DFT results

We ran GGA-PBEsol on a (110) thin film of TiRh₂Al₃ (about 8 Å thick (on the ordered crystal's own axes), with Co for the outermost Al) and found that its E_vac − E_F is 4.53 eV.
We ran GGA-PBEsol on a (100) thin film of CuAl₈ (about 8 Å thick ({110} on the underlying cubic axes), with Co for the outermost Al) and found that its E_vac − E_F is 4.66 eV.
We ran r²SCAN on the (112̄0) surface plane of Mo₄C₃ in No. 160 (7.5 Å film) and found that its E_vac − E_F is 4.24 eV.
When the (112̄0) surface plane of Mg₂LaAu₄Zn in No. 166 (4.5 Å film) is calculated with r²SCAN, the E_vac − E_F is 3.88 eV.
When the (112̄0) surface plane of Co₆PdNi in No. 156 (5.0 Å film) is calculated with HSE (remark: doubtful: the run may have ended in a false, metastable or unconverged electronic or spin state), the E_vac − E_F is 4.38 eV.
We ran r²SCAN+SOC on the (101̄0) surface plane of VMoSi in No. 189 (23.0 Å film) and found that its E_vac − E_F is 4.58 eV.
When the (112̄0) surface plane of Ti₄C₂AsP in No. 187 (6.3 Å film) is calculated with HSE, the E_vac − E_F is 3.96 eV.
When a sheet of Y2GeCl2 is calculated with GGA-PBEsol, the E_vac − E_F is 4.23 eV.
When the (112̄0) surface plane of Pt₃Ag in No. 166 (5.5 Å film) is calculated with GGA-PBEsol, the E_vac − E_F is 5.21 eV.
We ran BLYP on the (11-20) surface of Pt3Pd2Zn4 in P-3m1 (4.3 Å film) and found that its E_vac − E_F is 4.46 eV.
When the (112̄0) surface plane of VWAl in No. 156 (10.8 Å film) is calculated with r²SCAN, the E_vac − E_F is 4.59 eV.
When the (112̄0) surface plane of FeCo₄Ni₃ in No. 160 (4.9 Å film) is calculated with r²SCAN, the E_vac − E_F is 4.36 eV.
We ran HSE12 on a (10-10) film of BaRh2In (about 12 Å thick (on the ordered crystal's own axes), with Ir for the outermost Rh) (remark: doubtful) and found that its E_vac − E_F is 3.06 eV.
When the (101̄0) surface plane of CaMgSc₂Zn₄ in No. 166 (5.4 Å film) is calculated with GGA-PBEsol, the E_vac − E_F is 3.20 eV.
We ran GGA-PBEsol on the (001) surface plane of Co₈In in No. 139 (7.1 Å film) and found that its E_vac − E_F is 4.62 eV.
When the (100) surface plane of V-phase Sc₂AlSi₂ (9.8 Å film) is calculated with LDA, the E_vac − E_F is 3.72 eV.
When the (100) surface of KAgInCl6 in C2 (6.9 Å film) is calculated with GGA-PBEsol, the E_vac − E_F is 6.66 eV.
When the (100) surface of CaRu2As2 in I4/mmm (8.3 Å film) is calculated with r²SCAN, the E_vac − E_F is 4.15 eV.
We ran optB88-vdW on the (111) surface plane of Ba₆Sr₂Pd in No. 225 (21.6 Å film) and found that its E_vac − E_F is 2.45 eV.
We ran HSE on the (010) surface plane of Ni₇Zn₃ in No. 12 (5.4 Å film) (remark: doubtful) and found that its E_vac − E_F is 4.09 eV.
When a (010) film of WSi2C3 (about 14 Å thick (on the ordered crystal's own axes), with Ge for the outermost C) is calculated with vdW-DF3-opt1, the E_vac − E_F is 4.61 eV.
When the (110) surface plane of HfPd₅In₄ in No. 123 (9.4 Å film) is calculated with r²SCAN, the E_vac − E_F is 4.40 eV.
When the (100) surface of CaAu4Cd2 in I4/mmm (10.6 Å film) is calculated with r²SCAN+SOC, the E_vac − E_F is 4.59 eV.
We ran r²SCAN on the (101) surface plane of EuFe₂P₂ in No. 139 (7.1 Å film) and found that its E_vac − E_F is 4.42 eV.
We ran r²SCAN+SOC on the (110) surface plane of HfAgCuIn in No. 216 (11.5 Å film) and found that its E_vac − E_F is 4.54 eV.
When the (010) surface plane of Ba₂N₂F in No. 15 (6.2 Å film) is calculated with GGA-PBEsol, the E_vac − E_F is 1.42 eV.
When the (001) surface plane of BaIr₄Si₄ in No. 87 (8.2 Å film) is calculated with HSE, the E_vac − E_F is 4.41 eV.
When the (110) surface plane of CaLaPdAu in No. 216 (10.2 Å film) is calculated with HSEsol+SOC, the E_vac − E_F is 2.75 eV.
We ran LDA on the (112̄0) surface plane of MgNi₄P₂ in No. 166 (9.4 Å film) and found that its E_vac − E_F is 4.84 eV.
We ran HISS on the (001) surface plane of YZr₄N₄ in No. 87 (4.5 Å film) and found that its E_vac − E_F is 2.19 eV.
When the (100) surface of Fe3Ir in Pmmn (6.0 Å film) is calculated with HISS (remark: doubtful: the result may owe much to the strain of another method's geometry), the E_vac − E_F is 4.88 eV.
When the (100) surface plane of CaCo₂P₂ in No. 129 (7.7 Å film) is calculated with HSE, the E_vac − E_F is 3.93 eV.